When wurtzite ZnO with Li on 4.17% of the cation sites and Al on 4.17% of the cation sites (stress-free, one quasi-random Zn44Li2Al2O48 cell) is calculated with r2SCAN+rVV10 (remark: not checked against measurements), the static dielectric tensor component ε_11 = ε_22 at constant strain (3 ∥ c) is 8.52 and the ε_33^S (static) is 9.35. When the isolated neutral H–Ag diatomic system (lowest electronic state found, head-on collision, by centre-of-mass energy) is calculated with scalar-relativistic CCSD(T) (remark: not checked against measurements), the r_min(E = 1000 eV) is 0.1943 Å and the r_min(E = 3000 eV) is 0.1044 Å. We ran ωB97X-D3(BJ) on gaseous SbH2(NMe2) (name: (dimethylamido)dihydridoantimony) and found that its ZPE is 2.624 eV. We ran r2SCAN on an O atom (bonded to 1 In, 2 Ga and 1 Zn; 3.37 Å from the defect) at an O vacancy (charge +2; the missing O was bonded to 1 Ga and 2 Zn; nearest metals Ga at 2.0 Å, Ga at 3.0 Å, Zn at 3.0 Å, Zn at 3.0 Å and Ga at 3.1 Å) in a-InGaZnO4 obtained at a quenching rate of 270 K ps⁻¹ (remark: not checked against measurements; a learned potential made the glass; includes a lasting rearrangement of the glass; without the cell's charged background, about 0.2 eV higher per unit of positive charge; with the core hole its sign may differ) and found that its initial-state O 1s core-level binding energy shift relative to the O average in the defect-free film is 0.95 eV and its initial-state O 1s core-level binding energy shift relative to the same atom in the defect-free structure is 0.25 eV. When Y on Ga's site in CuAu-ordered GaAlAs2 (P-4m2) (an ordered alloy, with the pure elements as reservoirs) is calculated with r2SCAN with HSE06 band edges (remark: not checked against measurements), the E_form (E_F at midgap) is -0.60 eV and the energetically most favorable charge state, Fermi level halfway between VBM and CBM is 0.00 e. When substitutional N on an O site with added H near the amorphous Al2O3/amorphous InGaZn4O7 interface (6.4 Å into the amorphous InGaZn4O7 from interface 1) is calculated with HSE06 (remark: one site in one model; this method missed its lab check), the A_iso(14N) of the atom with the highest spin population, q = +4 is 22.7 MHz. We ran ωB97M-V//ωB97X-D3(BJ) on electron-impact ion-pair formation of Ta⁺ and Br⁻ from gas-phase TaBr (remark: not checked against measurements; includes a large, rough spin-orbit shift; a ground state's spin is unsure; an atom's spin-orbit lowering may be too small) and found that its thermochemical threshold at 0 K is 7.97 eV. When Hf0.5Zr0.5O2 in the orthorhombic Pbcn structure with 6.25% Ga and 6.25% Ta substitution on the cation sublattice (stress-free, one quasi-random Hf14Zr14Ga2Ta2O64 cell) is calculated with r2SCAN (remark: not checked against measurements), the total energy relative to the ferroelectric orthorhombic phase (Pca21) is 15.9 meV per formula unit. When the gas-phase reaction SiH(CH3)3 → Si(CH3)2 + CH4 is calculated with PBE0-D3(BJ) (remark: not checked against measurements), the heat of reaction, ΔH, at 298 K is 229.5 kJ mol⁻¹ and the ΔS_rxn (298 K, 1 bar) is 157 J/(mol K). We ran rev-vdW-DF2 on the reaction C6H6* + O* → cyclo[CCHCHCHCHCH]* + OH* on Mo(111) (remark: this method missed its lab check) and found that its E_a relative to separately adsorbed reactants is 1.23 eV. When the reaction H2* → 2 H* on Si-terminated tetragonal MoSi2(112) precovered with 14.5 O per nm² (1.24 nm² cell) is calculated with r2SCAN+rVV10//rev-vdW-DF2 (remark: the same calculation in rev-vdW-DF2 missed its lab check on clean surfaces' barriers; the layer has a lower arrangement that the search missed; the surface itself rearranges; may include a further rebuilding of the surface), the apparent activation energy relative to the gas-phase reactant is 1.09 eV. When AlHCl(ads) → AlCl(ads) + H(ads) on CoAl(110) with mixed Al/Co termination is calculated with rev-vdW-DF2 (remark: this method missed its lab check), the activation energy from the adsorbed reactant is 0.01 eV. We ran r2SCAN+rVV10 on a free-standing (-101) slab of monoclinic (P21/c) Hf0.5Zr0.5O2 with 8 cation layers (Hf and Zr in alternate planes, with 1 × (O replaced by 2 Cl) on each face per 35 Å² cell) (remark: not checked against measurements) and found that its average bond length of surface Cl bonded to 1 cation is 2.37 Å, its average Bader charge of surface Cl bonded to 1 cation is -0.63 e, its average metal–chlorine bond distance for surface Cl bonded to 2 cations is 2.60 Å, its average Bader charge of 2-fold coordinated surface Cl is -0.67 e, its average metal–oxygen bond distance for surface O bonded to 3 cations is 2.09 Å and its average Bader charge of 3-fold coordinated surface O is -1.30 e. We ran r2SCAN ΔSCF on r2SCAN+rVV10 geometries on a P atom (bonded to 3 H, and to Al of the surface) of intact adsorbed PH3 on bare α-Al2O3(0001) (coverage 0.73 per nm²) (remark: not checked against measurements) and found that its P 2p3/2 chemical shift referenced to the phosphorus atom bonded to 3 H in the free PH3 molecule is 0.72 eV, its initial-state component of the P 2p3/2 binding energy shift with respect to P coordinated by 3 H atoms in gaseous PH3 is 1.91 eV and its P 2p3/2 final-state shift (screening part only) vs. P bonded to 3 H in PH3(g) is -1.19 eV. When the adsorbed product of the step O-H* + SiMe3(NMe2) → O-SiMe3* + HNMe2 on β-Si3N4(0001) termination carrying 6.0 OH + 6.0 NH per nm² (coverage 0.67 per nm²) is calculated with r2SCAN on r2SCAN+rVV10 geometries (remark: the surface is metastable, as it has a lower form; the product may have lower forms), the adsorbate-induced vacuum level shift relative to the adsorbate-free surface is -0.45 eV. We ran r2SCAN on fcc Ir symmetric tilt Σ5 (210)/[001] GB with N solute (one solute atom per 0.83 nm²) (remark: only its sign was checked against measurements; the fracture surfaces are metastable) and found that its Rice-Wang ΔW_sep per solute, most favorable free-surface site on either side of the fracture (< 0 embrittling) is -2.19 eV and its change in work of separation per unit area (solute at its most stable site on either fracture surface) is -0.42 J m⁻². When a Zn atom (bonded to 3 O; to 4 O without the defect; 3.93 Å from the defect) at interstitial H (charge -1; as a hydroxyl; nearest metals Zn at 2.4 Å, In at 2.4 Å, In at 2.8 Å, Zn at 3.0 Å and In at 3.0 Å) in In-Zn-O in the amorphous phase (In:Zn at. ratio 1:2) is calculated with r2SCAN (remark: not checked against measurements; a learned potential made the glass; it may ionize in a larger cell; metals trap two of the electrons, and in HSE06 such forms are almost never as stable as charge +1; without the cell's charged background, about 0.2 eV higher per unit of positive charge; with the core hole its sign may differ), the initial-state Zn 1s core-level binding energy shift relative to the Zn average in the defect-free film is 0.35 eV and the initial-state Zn 1s core-level binding energy shift relative to the same atom in the defect-free structure is 0.86 eV. When Al(CH3CH(CH2)CH3)2F(ads) on Al3Ti(110) (Al termination) is calculated with rev-vdW-DF2 (remark: some starts fell apart, so it may be short-lived), the d(Al–F) in the adsorbate is 1.88 Å. When an O atom (bonded to 1 In and 2 Zn; 3.56 Å from the defect) at an O vacancy holding one H (charge -1; as H on metal; the missing O was bonded to 1 In, 1 Ga and 1 Zn; nearest metals Ga at 1.8 Å, Zn at 2.0 Å, In at 2.5 Å, Zn at 3.0 Å and Zn at 3.3 Å) in non-crystalline In–Ga–Zn oxide with [In]:[Ga]:[Zn] = 2:1:2 is calculated with r2SCAN (remark: such values missed their lab check; a learned potential made the glass; it may ionize in a larger cell; metals trap two of the electrons, and in HSE06 such forms are almost never as stable as charge +1; includes a lasting rearrangement of the glass), the C_Q (e²qQ/h) of ¹⁷O is 5.03 MHz and the asymmetry parameter η of the electric field gradient tensor is 0.29. When the gas-phase reaction Hf(OiPr)4 → HfH(OiPr)3 + Me2CO is calculated with transition-state theory on ωB97M(2)//PBE0-D3(BJ) (remark: not checked against measurements; the saddle lies below the separated products), the log10 k∞ (s⁻¹) at 200 °C is -7.8, the log10 k∞ (s⁻¹) at 300 °C is -4.2 and the log10 k∞ (s⁻¹) at 400 °C is -1.7. When the reaction Rh(C2H4)2(acac)(g) + 3 (CH3)2NNH2(g) → Rh(s) + 3 CH3NCH2(g) + 2 C2H4(g) + 3 HCN(g) + 2 CO(g) + 13/2 H2(g) (acac: acetylacetonate) is calculated with CCSD(T) with measured sublimation enthalpies, the reaction enthalpy at 298 K is 5.36 eV. We ran r2SCAN on Si3Ge:B (P-4m2, [B] = 7.5×10²⁰ cm⁻³, 6.25% of Ge sites) (ordered alloy, periodic array of neutral dopants, at the undoped r2SCAN lattice, no spin-orbit coupling) (remark: the same calculation in HSE06 missed its lab check) and found that its optical mass m_opt of the pristine host in the rigid-band approximation (RBA) at equivalent hole doping is 0.344 m_0 and its unscreened plasma frequency ħω_p (rigid-band model of the undoped host, same hole density) is 1.74 eV. When gaseous LaF3 (name: lanthanum trifluoride) is calculated with PBE0-D3(BJ)//ωB97X-D3(BJ) (remark: not checked against measurements), the vertical electron affinity (VEA) is 0.82 eV, the adiabatic EA is 0.86 eV and the VDE (anion) is 1.08 eV. We ran PBEsol on the polar Pca2₁ phase of ZrO2 with 6.25 cat.% Ga and 6.25 cat.% Nb (stress-free, one quasi-random Zr28Ga2Nb2O64 cell, single domain, axis 1 the long one and 3 along the polarization as counted from fluorite) (remark: not checked against measurements) and found that its second-order elastic constant C11 is 317 GPa, its second-order elastic constant C22 is 358 GPa, its second-order elastic constant C33 is 363 GPa, its second-order elastic constant C23 is 122 GPa, its second-order elastic constant C13 is 96 GPa and its second-order elastic constant C12 is 121 GPa. We ran a collision-limit estimate on ωB97M(2)//PBE0-D3(BJ) on the gas-phase reaction Co(OAc)3 → Co(OAc)2 + OAc (remark: not checked against measurements; the functionals disagree widely) and found that its common logarithm of an upper bound on the high-pressure-limit rate constant in s⁻¹ at 200 °C is -9.8, its common logarithm of an upper bound on the high-pressure-limit rate constant in s⁻¹ at 300 °C is -4.4 and its common logarithm of an upper bound on the high-pressure-limit rate constant in s⁻¹ at 400 °C is -0.5. We ran ωB97M-V/C-PCM//B3LYP-D4 on the aqueous oxidation of the Ge-Si bond of GeH2(SiH3)-SiH3 (a cluster model of SiGe) by peracetic acid with HF (3 further explicit waters, etchant at 1 mol/L, its parts already together, one-step oxidation) (remark: this method missed its lab check; ωB97M-V's barriers for Ge and SiGe are far above those from measured etch rates) and found that its Gibbs free energy of activation ΔG‡ at 25 °C for the greatest climb from the reactants or any previously reached minimum is 117.7 kJ mol⁻¹ and its decadic logarithm of the Eyring–Polanyi rate per bond in s⁻¹ at 25 °C with the pre-formed etchant complex at 1 mol dm⁻³ is -7.8. We ran r2SCAN on the substitutionally Bi-doped Σ5 (210)[001] symmetric tilt GB in fcc Al (one Bi atom per 0.18 nm² of boundary, pulled along its normal at 0 K with the lateral lattice held, 32-site bicrystal 4.0 Å across at its narrowest with boundaries 15 Å apart, strain counted from the clean bicrystal's length, tension positive) and found that its normal stress σ_n (ε = 0%) is -7.2 GPa, its normal stress σ_n (ε = 3%) is -2.9 GPa, its normal stress σ_n (ε = 6%) is 0.8 GPa, its normal stress σ_n (ε = 9%) is 3.2 GPa, its normal stress σ_n (ε = 12%) is 4.3 GPa and its normal stress σ_n (ε = 15%) is 3.4 GPa. When a Si dangling bond with three Si back-bonds near the SiO2/Si0.75Ge0.25(001) interface, the Si0.75Ge0.25 strained to Si (0.8 Å into the Si0.75Ge0.25 from interface 2, total charge 0, reaction: Si-F + H2O → Si-OH + HF) is calculated with HISS + transition-state theory with a kT/h prefactor (remark: one path at one site in one model; may include a change elsewhere in the stack; not checked against measurements), the log10 k_f (k_f in s⁻¹, ZPE-corrected) at 125 °C is 4.2, the log10 k_f (k_f in s⁻¹, ZPE-corrected) at 400 °C is 8.0, the decadic logarithm of the ZPVE-corrected rate constant of the reverse reaction in s⁻¹ at 125 °C is 7.5 and the decadic logarithm of the ZPVE-corrected rate constant of the reverse reaction in s⁻¹ at 400 °C is 9.9. We ran scalar-relativistic LDA on an isolated pair of neutral Be and Cs atoms (lowest electronic state found, relative to the separate atoms) (remark: not checked against measurements) and found that its V(r = 1.5 Å) is 10.07 eV, its V(r = 1.6 Å) is 7.256 eV, its V(r = 1.8 Å) is 4.111 eV, its V(r = 2 Å) is 2.576 eV, its V(r = 2.2 Å) is 1.442 eV and its V(r = 2.4 Å) is 0.727 eV. We ran r2SCAN on a Zn atom (neighbours O at 1.94, 1.96, 1.98, 2.11 and 2.44 Å; nearest metal Zn at 2.69 Å; 4.85 Å from the defect) at an O vacancy (charge +1; the missing O was bonded to 1 Ga and 2 Zn; nearest metals Zn at 1.4 Å, Ga at 1.8 Å, Zn at 3.0 Å, Zn at 3.3 Å and Ga at 3.4 Å) in Ga-Zn-O in the amorphous phase (Ga:Zn at. ratio 1:2) (remark: not checked against measurements; a learned potential made the glass; the isotropic part lacks core polarization; this form is never the stable one in HSE06) and found that its isotropic ⁶⁷Zn hyperfine coupling constant is 13.6 MHz, its principal ⁶⁷Zn hyperfine coupling constant of smallest magnitude is 12.5 MHz, its intermediate-magnitude principal value of the ⁶⁷Zn hyperfine tensor is 12.9 MHz and its largest-magnitude principal value of the ⁶⁷Zn hyperfine tensor is 15.3 MHz. We ran CCSD(T)//ωB97X-D3(BJ) on dissociative electron capture by gaseous V(O)H2 to give VH2 + O⁻ (remark: not checked against measurements; some of this molecule's thresholds have a large triples correction) and found that its thermochemical threshold at 0 K is 5.27 eV. When Lu_Ga at the 180° (10-10) domain wall in wurtzite GaN (the zigzag inversion boundary IDB*, charge 0, one defect per 99 Å² of wall, wall moving held flat) is calculated with HSE06 on r2SCAN+rVV10 geometries (remark: not checked against measurements), the ΔE‡ of the domain-wall step through the defect, easier direction is 3.366 eV, the ΔE‡ of the domain-wall step through the defect, harder direction is 3.517 eV, the ΔE_barrier for the DW to pass the defect, overall, easier direction is 3.521 eV, the overall activation energy for the domain wall to cross the defect, harder direction is 3.540 eV and the energy barrier for moving the defect-free domain wall over the same wall area is 3.425 eV.